DFT results

Q: What does r2SCAN give for CaPd$_{4}$Cu$_{2}$ (I4/mmm)?
A: The reflectance (λ = 450 nm) is 46 %, the reflectance (λ = 550 nm) is 51 %, the reflectance (λ = 633 nm) is 53 % and the reflectance (λ = 650 nm) is 54 %.

Q: What does r2SCAN give for Pr$_{3}$ReO$_{8}$ (P2$_{1}$/c)?
A: The effective electron mass at 26° to the [101] direction is 1.8 m_e, the electron mass parallel to the b-axis is 2.7 m_e and the effective electron mass at 13° to the [10$\bar{1}$] direction is 21 m_e.

Q: What does r2SCAN+rVV10 give for FrAs2 (C2/m)?
A: The DOS effective mass m$_{d}$* of the conduction band is 0.35 m_e, the effective conduction band density of states (300 K) is 5.1e+18 cm⁻³, the splitting between the lowest and second-lowest conduction bands is 0.34 eV, the effective hole mass is 0.87 m_e, the density-of-states mass m$_{d}$* for holes is 1.5 m_e and the effective density of states in the valence band at 300 K is 4.7e+19 cm⁻³.

Task: estimate the r2SCAN+U+rVV10 result for Na$_{2}$NiBr$_{4}$ (Cmmm).
Answer: Na-site V$_{zz}$ -0.41 ×10²¹ V/m², sodium electric field gradient (EFG) asymmetry parameter 0.24, unsigned quadrupole coupling constant (QCC) of Na 1.04 MHz, highest nuclear quadrupole resonance frequency of sodium 0.523 MHz, Ni-site V$_{zz}$ -1.01 ×10²¹ V/m² and nickel electric field gradient (EFG) asymmetry parameter 0.00

Task: estimate the r2SCAN result for Ca$_{2}$Ag$_{3}$Sn$_{2}$ (C2/m).
Answer: real part ε$_{1}$ of the complex permittivity for 633 nm light -4.0 and optical dielectric constant (imaginary part, 633 nm) 18

Task: estimate the r2SCAN result for Dy$_{2}$GeO$_{5}$ (C2/c).
Answer: dysprosium 5d occupation number per atom 1.2, occupied Dy 5d band center relative to the valence band maximum -2.23 eV, germanium 4s occupation number per atom 0.5, occupied Ge 4s band center relative to the valence band maximum -6.45 eV, germanium 4p occupation number per atom 1.0 and occupied Ge 4p band center relative to the valence band maximum -3.67 eV

Q: What does r2SCAN give for Y4RuIr (P21/c)?
A: The maximum ρλ over the transport axes is 33.1 ×10⁻¹⁶ Ω m².

Q: What does r2SCAN give for V$_{8}$Mo$_{4}$Cr (C2/m)?
A: The average volume of vanadium atoms by Bader partitioning is 11.7 Å3, the average volume of molybdenum atoms by Bader partitioning is 18.0 Å3 and the average volume of chromium atoms by Bader partitioning is 13.2 Å3.

Q: What does r2SCAN+U+rVV10 give for ordered Rb$_{0.5}$Na$_{0.5}$FeCl$_{3}$ (C2/c)?
A: The magnetic moment per atom is 0.00 μB per atom.

Q: What does r2SCAN+rVV10 give for NH$_{4}$BeCl$_{3}$ (P1)?
A: The average net Bader charge per N atom is -1.14 e, the average net Bader charge per H atom is 0.49 e, the average net Bader charge per Be atom is 1.72 e and the average net Bader charge per Cl atom is -0.85 e.

Q: What does r2SCAN give for LaYMg$_{2}$ (Fm$\bar{3}$m) (remark: metallic, and in good metals electrons carry most of the heat)?
A: The Pugh's ratio B/G is 1.68, the v$_{l}$ is 4.19 km/s, the transverse elastic wave velocity v$_{t}$ is 2.42 km/s, the Debye-averaged speed of sound is 2.68 km/s, the Debye characteristic temperature is 258 K and the κ$_{ph}$,min is 0.53 W/(m K).

Q: What does r2SCAN give for Ba$_{3}$Rh$_{4}$Cu$_{2}$ (C2/m)?
A: The plasma frequency is 2.28 eV, the root-mean-square Fermi velocity is 2.80 ×10⁵ m/s, the ρλ is 30.3 ×10⁻¹⁶ Ω m², the smallest principal plasma frequency is 1.09 eV, the maximum Drude plasma frequency is 3.32 eV and the ρλ product along the best axis is 15.4 ×10⁻¹⁶ Ω m².